{"formula": "elementary step RuF* + H* → Ru* + HF* on RuAl(100) with Al termination", "xc": "RPBE//rev-vdW-DF2", "remark": "an earlier saddle may be higher", "activation energy E_a (reference: reactants adsorbed separately) [eV]": 1.43}
{"formula": "non-crystalline Si2N2O", "case": "reaction Si-N + H2O → Si-OH + H-N of one molecule with one Si-N bond, at one 1.87 Å bond picked for a low product, with the attacked Si bonded to 1 O and 3 N, and the leaving N to 3 Si at angles of 89° and 153° to the bond, in the product", "xc": "r²SCAN+rVV10", "remark": "a learned potential made the glass", "atoms-in-molecules (AIM) charge on the Si undergoing attack [e]": 3.17, "q_Bader(leaving N) [e]": -2.02, "net atomic charge of the molecule's O from Bader analysis [e]": -1.48, "Bader charge on the transferred H atom [e]": 0.47}
{"formula": "pristine (010) facet of Pnma NiSi (smallest lattice constant b)", "case": "Si atom (bonded to 4 Cl, and to Si of the surface) of intact adsorbed SiCl4, θ = 0.89 nm⁻²", "xc": "r²SCAN on r²SCAN+rVV10 geometries", "remark": "the thin slab distorts; the surface is metastable, as it has a lower form; at best metastable, as a reacted form is lower", "Bader charge on Si in the ground state [e]": 1.70, "q_Bader(Si) with the core hole (hole charge included) [e]": 1.00, "gain in QTAIM electron population of the adsorbate due to the core hole (exaggerates the charge transfer)": 0.94}
{"formula": "hydrogenated amorphous silicon nitride (SiN:H) with 20% H (modelled as Si44N62H26)", "case": "one H2O molecule, at one cell's bottleneck, centred 0.76 Å from the nearest atom of the undisturbed glass, closest contact H to H 1.76 Å", "xc": "transition-state theory on r²SCAN+rVV10", "remark": "not checked against measurements; the glass is a bond-switching model; for the intact gas, which may also react with the glass; the gas reacts beyond the saddle; uncertain by an order of magnitude or more; a real film may be far more permeable", "log₁₀[P/(mol m⁻¹ s⁻¹ Pa⁻¹)] (that cell, dilute gas, 200 °C)": -45.1, "log₁₀[P/(mol m⁻¹ s⁻¹ Pa⁻¹)] (that cell, dilute gas, 400 °C)": -36.4}
{"formula": "gas-phase dissociative ionization e⁻ + BMe2(NHMe) → BMe2⁺ + NHMe + 2 e⁻", "xc": "B2GP-PLYP-D3(BJ)//ωB97X-D3(BJ)", "remark": "not checked against measurements", "minimum energy thermochemically required for the reaction at 0 K [eV]": 11.52}
{"formula": "C", "sg": "Fd-3m", "case": "interstitial H next to interstitial H, charge 0, C3v symmetry, local vibrational mode: the 3rd highest of 3, a bend or wag of H across its bond to C, 2-fold degenerate", "xc": "r2SCAN meta-GGA", "E_kin(atom)/E_kin(mode) for the defect H closer to its nearest C": 0.92}
{"formula": "tetragonal (P42/nmc) HfO2 with Lu on 6.25% of the cation sites and Nb on 6.25% of the cation sites", "case": "stress-free, one quasi-random Hf28Lu2Nb2O64 cell", "xc": "HSE06 hybrid DFT", "remark": "not checked against measurements; the tetragonal cell is distorted, and is tetragonal only on average; the cell is held, and may deform if free", "⟨ε_∞⟩": 4.47}
{"formula": "hafnium cobalt silicide HfCo2Si2", "sg": "I4/mmm, no. 139", "case": "crystal structure from r2SCAN", "xc": "HSE06 hybrid DFT", "Fermi velocity averaged over the Fermi surface [×10⁵ m/s]": 6.82}
{"formula": "elementary step SiH2(CH3)2* + * → SiH(CH3)2* + H* on Mo(110)", "xc": "harmonic transition-state theory on optB88-vdW//rev-vdW-DF2", "remark": "the same calculation in rev-vdW-DF2 missed its lab check on barriers; it probably has a faster way to split", "log10 k_fwd (s⁻¹) at 200 °C": 12.7, "log10 k_fwd (s⁻¹) at 300 °C": 12.7, "log10 k_fwd (s⁻¹) at 400 °C": 12.7, "log10 of the reverse rate constant in s⁻¹ at 300 °C, per site at unit coverages": 10.3, "reactive sticking coefficient at 300 °C (log10)": 0.0}
{"formula": "the gas-phase reaction Ru(C2H5)Cp(CO) + Si(NH2)4 → RuH(NHSi(NH2)3)(C2H5)Cp(CO)", "case": "second reactant: a molecular model of an amino group; surface modeled: silicon nitride", "xc": "r²SCAN-D4//ωB97X-D3(BJ)", "remark": "not checked against measurements", "ΔH‡ (298 K, singlet path, vs. separated reactants) [kJ mol⁻¹]": 65.4}
{"formula": "amorphous InGaZnO4 of low density (4.75 g/cm³)", "case": "O atom (bonded to 1 In and 3 Ga; 3.70 Å from the defect) at an O vacancy (charge +2; the missing O was bonded to 1 In, 1 Ga and 2 Zn; nearest metals Zn at 2.0 Å, Ga at 2.1 Å, Zn at 2.1 Å, In at 2.9 Å and Zn at 3.1 Å)", "xc": "LAK on r²SCAN geometries", "remark": "such values missed their lab check; a learned potential made the glass", "C_Q(¹⁷O) [MHz]": 2.90}
{"formula": "Ir", "sg": "Fm-3m", "case": "interstitial P, most stable site, P next to 6 Ir, P taken from P2 gas", "xc": "r2SCAN meta-GGA", "remark": "not checked against measurements; the small cell strains the interstitial, raising its energy", "energy of solution ΔE_sol (ZPE not included) [eV]": 2.32, "ZPE-corrected solution energy [eV]": 2.39}
{"formula": "gas-phase dissociative electron attachment e⁻ + ZrCpMe3 → ZrCpMe2 + CH3⁻", "xc": "r²SCAN-D4//ωB97X-D3(BJ)", "remark": "not checked against measurements", "minimum energy thermochemically required for the reaction at 0 K [eV]": 3.01}
{"formula": "[Ge(OH)5]⁻ anion in water", "case": "trig. bipyramidal, 2S + 1 = 1", "xc": "B3LYP-D4/C-PCM with no outer waters", "internuclear distance between the most positively charged H and the O bonded to it [Å]": 0.970, "zero-point vibrational energy (ZPVE) [kJ mol⁻¹]": 178.2, "harmonic wavenumber of the Ge–ligand breathing mode (symmetric stretch) [cm^-1]": 607, "coordination number of Ge": 5}
{"formula": "interstitial hydrogen close to the interface of a-HfO2 on 1L WSe2", "case": "amorphous HfO2 layer, 6.7 Å away from interface 2, bonded to 1 oxygen when the charge is +1 and to 2 hafnium when it is -1", "xc": "r²SCAN+rVV10", "remark": "one site in one model; shallow levels aren't counted", "thermodynamically stable charge state for a Fermi energy at the VBM of single-layer WSe2 [e]": 1, "energetically most favourable defect charge with the Fermi level at the CB edge of a single WSe2 layer [e]": -1}
{"formula": "single gas-phase pair of neutral Ar and W atoms", "case": "lowest-lying state found, classical elastic scattering, repulsive part of the interaction, vs. relative kinetic energy", "xc": "scalar-relativistic ωB97M-V", "remark": "not checked against measurements", "diffusion cross section at 100 eV [Å²]": 4.31, "diffusion cross section at 300 eV [Å²]": 2.63, "diffusion cross section at 1000 eV [Å²]": 1.41, "diffusion cross section at 3000 eV [Å²]": 0.726}